formula & space group & functional & reflectivity at 450 nm [%] & reflectivity at 550 nm [%] & reflectivity at 633 nm [%] & reflectivity at 650 nm [%] \\
\hline
LaPt4B & P6/mmm & DFT (r2SCAN) & 53 & 57 & 60 & 60 \\
Hf6PtIn2 & P-62m & DFT (r2SCAN) & 50 & 49 & 50 & 50 \\
NiPtSi$_{2}$ & #11 & DFT (r2SCAN) & 46 & 45 & 45 & 45 \\
HfTiAs$_{2}$ & #187 & DFT (r2SCAN) & 41 & 43 & 52 & 53 \\